tetragonal LaIrSi3 (space group I4mm), -3% biaxial strain in the (001) plane by DFT (r2SCAN) → calculated band gap 0.00 eV [experimental value: unstrained LaIrSi3 (I4mm): band gap 0 eV (a metal, no gap)]
tetragonal Hg3Fe4O6F6 (space group I-42m) by PBE+U → lattice constant a 9.063 Å, lattice constant c 9.061 Å
cubic Zr3Sc (space group Pm-3m), +1.12% shear strain between [110] and [001] by PET-MAD-S 1.6 (machine-learned potential) → energy relative to the unstrained cell 0.284 meV/atom, shear stress 0.386 GPa
HfTe2 (space group P-3m1) by PBE+D3(BJ) → density of states within about 0.2 eV of the Fermi level 0.298 states/eV per atom, mean Fermi velocity 5.129 10⁵ m/s